DFT results

Task: estimate the ωB97X-D3(BJ) result for the gas-phase oxidative addition Ir(Me-amd)(CO)2 + CH3CH2I → Ir(Me-amd)(C2H5)I(CO)2 (Me-amd: N,N'-dimethylacetamidinate) (remark: the path may end in a higher isomer of the product).
Answer: Hirshfeld charge at the Ir center of the product 0.24 e

Task: estimate the HSE06 result for an O vacancy near the interface of Al2O3 on As-terminated GaAs(001) (2.5 Å into the amorphous Al2O3 from interface 1, the upper As-terminated (001) face of GaAs against Al2O3, at a site bonded to 3 Al) (remark: one site in one model; one charge is only metastable; this method missed its lab check).
Answer: +1/0 CTL relative to the GaAs VBM -0.69 eV, (+1/0) charge transition level below the CBM of GaAs 1.94 eV, E(+1/0) − EV, with EV of amorphous Al₂O₃ 3.25 eV and CTL (+1/0) depth below the a-Al₂O₃ CBM 2.18 eV

Task: estimate the PBEsol on r2SCAN geometries result for Au diffusion by exchange with a vacancy in zirconium(IV) carbide in Fm3̄m, No. 225 (on Zr's site, paired with a vacancy of Zr, rich limits set by the pure elements or spontaneous vacancies, ignoring other compounds) (remark: the same calculation in r2SCAN missed its lab check; an upper bound; a lower path may be missing; diffusion in real samples may be far faster).
Answer: activation energy of diffusion with equilibrium vacancies, Zr-rich 9.22 eV and activation energy of diffusion with equilibrium vacancies, C-rich 8.26 eV

Task: estimate the r2SCAN result for a pair made of a Be interstitial defect and Ca incorporated on the Ga sublattice in gallium mononitride (in its lowest form at each charge) (remark: not checked against measurements).
Answer: lowest principal elastic dipole moment at charge +1 and EF = Ev (positive sign: defect expands the lattice) 18.8 eV, middle eigenvalue of the elastic dipole tensor, charge state +1, EF at the valence band maximum (positive for lattice expansion) 19.1 eV and highest elastic dipole principal value for the defect with charge +1, Fermi level at the top of the valence band (expansion positive) 24.9 eV

Q: What does PBEsol on HSE06 geometries give for a Cr interstitial defect in zinc-blende SiGe in F4̄3m, No. 216 (an ordered alloy, charge +1, spin 5/2, about Td symmetry)?
A: The net unpaired spin on all chromium atoms combined is 3.54 electrons, the net unpaired spin on all germanium atoms combined is 0.68 electrons and the net unpaired spin on all silicon atoms combined is 0.77 electrons.

Task: estimate the r2SCAN+rVV10//rev-vdW-DF2 result for the reaction Ru(EtCp)2(g) + AlH3(N(CH3)3)(g) → RuAl(s) + 3/2 CH3CCH(g) + 23/4 C2H4(g) + HCN(g) (remark: this method missed its lab check, putting depositions too far uphill).
Answer: reaction energy (electronic) 6.41 eV, Gibbs free energy of reaction at 200 °C and 1 bar partial pressure of each gas 0.89 eV, Gibbs free energy of reaction at 300 °C and 1 bar partial pressure of each gas -0.18 eV and Gibbs free energy of reaction at 400 °C and 1 bar partial pressure of each gas -1.24 eV

Task: estimate the PBEsol result for Na-doped rocksalt ZnO with 8.33% cation substitution and charge-compensating vacancies on 4.17% of the oxygen sites (stress-free, one quasi-random Zn44Na4O46 cell) (remark: not checked against measurements).
Answer: lattice parameter a 4.287 Å

Task: estimate the HISS result for a pair made of a vacant C site and P incorporated on the Si sublattice in 4H-carborundum (on the hexagonal site of Si and the quasi-cubic site of C, net spin 0 μB at charge +3 and 1 μB at charge +2, in a metastable form at charge +2) (remark: the pair isn't bound at some charges; this method missed its lab check).
Answer: charge-state transition level (3+/2+) referenced to the VBM 0.97 eV and charge-state transition level (3+/2+) under the CBM 2.71 eV

Task: estimate the transition-state theory on RPBE//r2SCAN+rVV10 result for the etch step *Zn + *SH + HBr(g) → *Zn-Br + H2S(g) (HBr turning SH into H2S; once the site has reacted with 1 HBr) on zb-ZnS(110), bare (1.22 nm² cell) (remark: not checked against measurements; a higher saddle may lie on the way; a lower path may exist; the barrier may be largely the molecule's release from another site; the saddle may be that of another motion).
Answer: lg(r/s⁻¹) per free surface site at 25 °C, starting from the gas at a pressure of 1 Torr -8.7, lg(r/s⁻¹) per free surface site at 250 °C, starting from the gas at a pressure of 1 Torr -3.6, lg(r/s⁻¹) per free surface site at 600 °C, starting from the gas at a pressure of 1 Torr -0.8 and log10(k/s⁻¹) from the adsorbed state at 25 °C 0.1

Q: What does r2SCAN+rVV10 give for the reaction H2O(g) + CH3* → OH* + CH4(g) (exchange with a surface group; the molecule's H atom bonds to the surface group's C atom, and the rest of the molecule stays on the surface) at a surface In atom on otherwise H-covered InN(0001) (H on three top atoms in four, a neighbouring In bears H, 1.30 nm² cell)?
A: The Bader charge on the reacting In atom in the transition state is 1.55 e, the Bader charge on the reacting C atom in the transition state is -0.47 e, the Bader charge on the reacting O atom in the transition state is -1.21 e and the Bader charge on the reacting H atom in the transition state is 0.44 e.

Q: What does PBEsol + non-self-consistent spin-orbit coupling on rescaled r2SCAN geometries give for an isolated 0.71 nm thick (0001) slab of tungsten monocarbide in P6̄m2, No. 187 (5 atomic layers, both faces W-terminated, with 6.8 H atoms/nm² adsorbed in an ordered layer on the top face, 300 K, current along [1-100]) (remark: not checked against measurements)?
A: The ballistic electrical conductance per unit transverse length is 5.95 G₀/nm, the area-normalized ballistic conductance is 0.653 ×10¹⁵ S/m², the ratio of ballistic conductance per cross-sectional area to that of the bulk is 2.19, the σ/σ_bulk (same constant τ) is 1.85 and the ballistic conductance relative to the clean film along the same crystal direction is 0.970.

Q: What does r2SCAN-D4/SMD//B3LYP-D4 give for hydrolysis of the Si–N bond in the silicon nitride cluster model Si(NH₂)₃-NH₂ by water in aqueous solution (4 further explicit waters, in pure water, associative path) (remark: this method missed its lab check; ωB97M-V's Si-N barriers are far below those from measured etch rates)?
A: The ΔG‡ at 25 °C (maximum rise in G from the reactants or any prior minimum) is 62.2 kJ/mol and the log10 of the Eyring rate constant per bond (s⁻¹) in pure water at 25 °C is 1.9.

Q: What does r2SCAN give for cleavage through a sheet of Hf on Mo sites in the (001) plane of MoSi2 in I4/mmm (C11b structure, 2.44 Hf per nm² or 1 per 4 primitive cells of the plane, neutral cell, cut between atomic planes 1.33 Å apart, with Si outermost on both sides)?
A: The cleavage stress σ at an opening of 2.2 Å (unrelaxed) is 4.88 GPa.

Q: What does TASK on r2SCAN geometries give for Te-doped AlP (F-43m, 7.6×10²⁰ cm⁻³, 3.12% of P sites substituted) (periodic array of neutral dopants, at the undoped r2SCAN lattice, no spin-orbit coupling) (remark: not checked against measurements; the Fermi level is uncertain)?
A: The EF relative to the CB edge is 0.329 eV.

Task: estimate the LAK on r2SCAN geometries result for a Zn atom (bonded to 3 O; to 4 O without the defect; 2.00 Å from the defect) at an O vacancy (charge 0; the missing O was bonded to 2 Ga and 1 Zn; nearest metals Ga at 1.5 Å, Ga at 1.7 Å, Zn at 2.0 Å, Zn at 3.5 Å and Ga at 3.6 Å) in amorphous oxide with a metal composition of In:Ga:Zn = 1:1:2 (remark: such values missed their lab check; a learned potential made the glass).
Answer: C_Q (e²qQ/h) of ⁶⁷Zn 26.5 MHz

Task: estimate the HSE06 result for a Si vacancy with added 3 H near the interface of SiO2 on 4H-SiC(11-20) (2.3 Å into the 4H-SiC from interface 1) (remark: one site in one model; this method missed its lab check).
Answer: isotropic C1̄3 hyperfine coupling of the atom with the largest spin density, charge state 0 84.5 MHz

Task: estimate the HSE06 result for S on O's site next to Sn on Si's site in α-quartz SiO2 in P3221 (charge -1, spin 1/2, about C1 symmetry, nucleus: Si with 4 O at 1.57 to 1.63 Å, 3.37 Å from the atom with the most spin) (remark: the isotropic part lacks core polarization).
Answer: ²⁹Si HFC Axx (principal value of smallest magnitude) -8.51 MHz, intermediate-magnitude principal value of the ²⁹Si hyperfine tensor -8.57 MHz and silicon-29 hyperfine interaction along the principal axis of strongest coupling -10.0 MHz

Q: What does PBEsol on HSE06 geometries give for Ga on a lattice site in diamond (carbon) (charge 0, spin 1/2, about C3v symmetry, nucleus: C with 3 C at 1.49 to 1.50 Å and 1 Ga at 1.86 Å, with the most spin)?
A: The ¹³C isotropic hyperfine parameter a_iso is 21.1 MHz, the dipolar ¹³C hyperfine coupling constant T (A∥ = a_iso + 2T) is 29.7 MHz and the net spin within the atom's Voronoi cell is 0.240 electrons.

Q: What does PW6B95-D3(BJ)//ωB97X-D3(BJ) give for the gas-phase ligand exchange Co(CH2CHCH2)(CO)3 + SiH2I2 → CoI(CO)3 + SiH2ICH2CHCH2 (remark: not checked against measurements; part of the path wasn't followed, so the barrier may be higher)?
A: The enthalpy of activation at 298 K (singlet pathway, from separated reactants) is 88.3 kJ/mol.

Q: What does B3LYP-D4/C-PCM with no outer waters give for the neutral complex [Hf(C₇H₅O₂)(OH)₃(H₂O)₂] in water (distorted pentagonal bipyramidal, singlet, ligand bound by 2 carboxyl O; ligand, in any protonation state: benzoate)?
A: The r(O–H) for the most positive H is 0.971 Å, the zero-point energy is 499.5 kJ/mol and the number of atoms directly bonded to the hafnium atom is 7.

Q: What does RPBE on r2SCAN geometries give for Re on Cu's site in amorphous Cu50Zr50 (mean over sites) (remark: not checked against measurements; a learned potential made the glass)?
A: The substitutional formation energy referenced to bulk Re and bulk Cu is 0.22 eV.

Task: estimate the r2SCAN result for W migration by the vacancy mechanism in ZrSi2 in Cmcm (on Zr's site, paired with a vacancy of Zr, axes c < a < b) (remark: not checked against measurements; an upper bound; activation energies built on it missed their lab check).
Answer: diffusion barrier along [100] 4.72 eV, upper estimate of the hopping barrier for two-dimensional migration within the (010) plane 4.94 eV and highest transition-state energy among the impurity hops, referenced to the ground-state impurity–vacancy complex 4.35 eV

Q: What does r2SCAN give for a single interstitial Sb atom in a-Zr₄₁Si₁₁N₄₈ (relaxed from the largest voids, mean over sites) (remark: a learned potential made the glass)?
A: The net atomic charge of Sb at its resting site from Bader analysis is -0.96 e, the Bader volume of Sb at its equilibrium site is 29.5 Å3, the μ(Sb) at the equilibrium site is 0 μB and the first-neighbour distance of the Sb atom at its local energy minimum is 2.64 Å.

Task: estimate the r2SCAN+rVV10 result for a free-standing (100) film of 6 cation layers cut from polar orthorhombic (Pca21) HfO2 (polar axis c, 1×2 cell, bare, doped with 2 Dy for Hf and 1 O vacancy per 51 Å² cell, dopants in the second cation layer) (remark: not checked against measurements).
Answer: average effective coordination number of Dy 6.3, mean distance from Dy to its bonded neighbours 2.252 Å, average Bader charge on the dysprosium atoms 2.07 e, smallest dysprosium–dysprosium spacing 3.38 Å, nearest oxygen vacancy–dysprosium distance 1.65 Å and change in bond vectors far from the dopant atoms (mean) 0.03 Å

Q: What does DD-r2SCAN give for Au on Si's site next to C on Si's site in diamond cubic Si in Fd-3m (in its lowest form at each charge) (remark: the spin is unsure)?
A: The relaxation volume (charge state -1, electron reservoir at the VBM) is -21.5 Å3, the relaxation volume of the defect with charge -1, electron chemical potential at the CBM is -18.7 Å3, the formation energy shift per percent of tensile biaxial (001) strain, q = -1, at EF = EV is 168 meV/%, the minimum ∂E_form/∂ε over orientations, uniaxial tension along [110] with lateral relaxation, charge state -1, Fermi level at Ev is 37 meV/% and the upper limit over orientations of the formation energy vs. tensile strain slope, uniaxial stress along [110], charge -1, Fermi energy at the valence band edge is 120 meV/%.

Q: What does rev-vdW-DF2 give for the reaction SiH3CH3* → CH3* + SiH3* on Si-terminated CoSi2(111) precovered with 1.3 iPr-amd per nm² (1.49 nm² cell, iPr-amd: N,N'-diisopropylacetamidinate) (remark: this method missed its lab check on clean surfaces' barriers; the clean surface's cell may differ in width; it binds differently on the clean surface)?
A: The ΔEa,app (covered − clean), with gas-phase reference states is 0.08 eV.

Q: What does LC-ωPBE-D3(BJ)/SMD//B3LYP-D4 give for the reaction in which peroxyacetic acid oxidizes the Ge–Si bond of Ge(OSiH₃)₃-SiH₃, a molecular model of SiGe underneath its native oxide, in water (3 further explicit waters, etchant at 1 mol/L, an alternative to the lowest path found, multistep oxidation) (remark: this method missed its lab check; ωB97M-V's barriers for Ge and SiGe are far above those from measured etch rates)?
A: The ΔG‡ at 25 °C (maximum rise in G from the reactants or any prior minimum) is 74.8 kJ/mol.

Q: What does HSE06 + one-dimensional multiphonon theory give for a vacant Sc site in bixbyite scandium(III) oxide (on the Sc site with 6 O neighbours at a mean 2.12 Å, net spin 0 μB at charge -1 and 1 μB at charge -2, in a metastable form at charge -2) (remark: one charge is never the lowest (negative U); a lower electronic state was found; the carrier changes its orbital on the way; one vibration describes it poorly; from an extrapolated curve; such values missed their lab check badly, and real capture can be far faster)?
A: The direct multiphonon-emission cross section for conduction-band electron capture at 300 K, q = -1 is 5.7e-20 cm², the direct multiphonon-emission cross section for conduction-band electron capture at 150 K, q = -1 is 1.4e-20 cm², the direct multiphonon-emission cross section for conduction-band electron capture at 450 K, q = -1 is 1.1e-19 cm², the electron trapping coefficient at 300 K via direct multiphonon emission, trap charge state -1 prior to capture is 6.5e-13 cm³/s and the activation energy of the electron capture cross-section near 300 K, charge state -1 is 0.05 eV.

Task: estimate the r2SCAN on HSE06 geometries result for Lu on Hf's site next to Lu on Hf's site in monoclinic HfO2 in P21/c (charge -1, spin 1/2, about C1 symmetry, nucleus: Lu with 7 O at 2.16 to 2.29 Å, part of the defect, 2.23 Å from the atom with the most spin) (remark: this charge is never the stable one; the isotropic part lacks core polarization).
Answer: Fermi contact hyperfine coupling of ¹⁷⁵Lu -24.8 MHz and anisotropic ¹⁷⁵Lu hyperfine constant b (A∥ = a + 2b) 1.87 MHz

Task: estimate the r2SCAN result for a-In-Ga-Zn-O (In:Ga:Zn = 3:1:2) containing an O_i defect (at a site where it rests at charge 0 as a peroxide ion, with O bonded to Zn at 1.99 Å, In at 2.29 Å, In at 2.36 Å, and O bonded to In at 2.15 Å, In at 2.48 Å, Fermi level at the conduction band minimum, against ½O2) (remark: a learned potential made the glass; not checked against measurements, and a related check on crystals missed; one site in one model).
Answer: ΔEf (charge 0) 0.94 eV and ΔEf (charge -2) -0.34 eV

Q: What does r2SCAN with a full core hole give for an O atom (neighbours Ga at 1.80 Å (which has 4 O), Ga at 1.87 Å (5 O), In at 2.19 Å (6 O); 2.49 Å from the defect) at an O vacancy (charge +2; the missing O was bonded to 2 In and 2 Ga; nearest metals In at 2.1 Å, Ga at 2.4 Å, Ga at 2.5 Å, In at 2.5 Å and Ga at 3.6 Å) in amorphous oxide of In and Ga in the atomic ratio 1:2 (1 eV broadening, energy scale calibrated to ZnO's measured peak) (remark: such values missed their lab check; a learned potential made the glass)?
A: The O K-edge XANES onset energy at σ = 0.25 Mb is 532.17 eV, the normalized first moment of the O K-edge XAS spectrum over 528–548 eV is 538.77 eV, the O K-edge XAS peak position (1st of 4 peaks) is 533.4 eV, the O K-edge photoabsorption peak location (no. 2 of 4) is 535.0 eV, the O K-edge XANES peak position (peak 3 of 4) is 540.0 eV and the energy position of peak 4 of 4 in the O K-edge X-ray absorption near-edge structure is 547.2 eV.

Task: estimate the r2SCAN result for Sn-doped t-ZrO₂ (P42/nmc, 6.25% Sn on cation sites) (clamped to the polar phase's (111) plane at 0% biaxial strain, in its own lowest orientation, one quasi-random Zr30Sn2O64 cell) (remark: the same calculation in r2SCAN+rVV10 missed its lab check).
Answer: mean static dielectric constant at fixed strain 62.3, static permittivity normal to the film at fixed strain, with its fourfold axis at about 55° to the film's normal 66.5, smallest principal component of the clamped static dielectric tensor 18.0, median principal value of the static relative permittivity tensor, constant strain 77.3 and largest principal static dielectric constant at fixed strain 91.5